First-principles data

SCAN+rVV10 gives cubic TiOsFeAl intermetallic (F-43m) a formation enthalpy of -0.61 eV atom⁻¹.
OFR2 gives cubic VNi7 intermetallic (Fm-3m) (remark: doubtful: it includes the strain energy of another functional's geometry) a formation enthalpy of -0.08 eV atom⁻¹.
RPA@r2SCAN predicts that CFN (I4mm) has a formation enthalpy of -0.02 eV atom⁻¹.
HSE06 hybrid DFT predicts that orthorhombic ZrTi2Pt intermetallic (Ama2) has a formation enthalpy of -0.63 eV atom⁻¹.
HSE06 hybrid DFT gives ScTiO3 (Pmn21) a formation enthalpy of -3.26 eV atom⁻¹.
DFT (PBEsol) predicts that rhombohedral GaCoF6 (gallium cobalt fluoride) (R-3) has a formation enthalpy of -2.14 eV atom⁻¹.
BEEF-vdW gives orthorhombic Sc4CoGa3 intermetallic (Pmm2) (remark: doubtful: it includes the strain energy of another functional's geometry) a formation enthalpy of -0.50 eV atom⁻¹.
r2SCAN+rVV10 gives cubic BaNiO3 (barium nickel oxide) (Pm-3m) (remark: doubtful: it includes the strain energy of another functional's geometry) a formation enthalpy of -1.77 eV atom⁻¹.
DFT-LDA predicts that Sr3Mg2P4 (C2/m) (remark: doubtful: it includes the strain energy of another functional's geometry) has a formation enthalpy of -1.05 eV atom⁻¹.
HSE06 hybrid DFT gives Zr6FeSb2 (P-62m) (remark: doubtful: the reference from which the result counts may be unsound) a formation enthalpy of -0.46 eV atom⁻¹.
PET-OMat-S (machine-learned potential) gives cubic TiMnPtAl intermetallic (F-43m) a formation enthalpy of -0.72 eV atom⁻¹.
TM predicts that cubic Pd3Sn7 intermetallic (Im-3m) has a formation enthalpy of -0.38 eV atom⁻¹.
DFT-LDA predicts that orthorhombic Mg3YTe4 (magnesium yttrium telluride) (Cmmm) (remark: doubtful: it includes the strain energy of another functional's geometry) has a formation enthalpy of -0.95 eV atom⁻¹.
DFT (PBEsol) gives rock-salt MgS (Fm-3m) a formation enthalpy of -1.49 eV atom⁻¹. In experiments on it, the formation enthalpy is -346 kJ/mol, or -1.793 eV/atom (298.15 K).
HSE06 hybrid DFT gives tetragonal AgCuZnSiTe4 (I-4) a formation enthalpy of -0.28 eV atom⁻¹.
vdW-DF-cx predicts that orthorhombic Ca2HfSc3Ir4 intermetallic (C222) (remark: doubtful: it includes the strain energy of another functional's geometry) has a formation enthalpy of -0.68 eV atom⁻¹.
MACE-MPA-0 (machine-learned potential) gives Mg3TaO4 (Cmmm) a formation enthalpy of -2.33 eV atom⁻¹.
r2SCAN+D3(BJ) predicts that monoclinic HfTiSSe3 (Pm) has a formation enthalpy of -1.49 eV atom⁻¹.
HSE06 hybrid DFT predicts that cubic Sc3InO (scandium indium oxide) (Pm-3m) has a formation enthalpy of -1.53 eV atom⁻¹.
HSE06 hybrid DFT gives rhombohedral Y5Zr3N8 (yttrium zirconium nitride) (R-3m) a formation enthalpy of -1.86 eV atom⁻¹.
PET-MAD-S 1.6 (machine-learned potential) predicts that ZrInSn (Cmcm) has a formation enthalpy of -0.42 eV atom⁻¹.
r2SCAN meta-GGA predicts that monoclinic La4GeAsTe2 (P2/m) has a formation enthalpy of -1.72 eV atom⁻¹.
LAK gives cubic W3Ir intermetallic (Pm-3n) a formation enthalpy of -0.01 eV atom⁻¹.
TM predicts that tetragonal CuVAl intermetallic (I4mm) (remark: doubtful: it includes the strain energy of another functional's geometry) has a formation enthalpy of -0.15 eV atom⁻¹.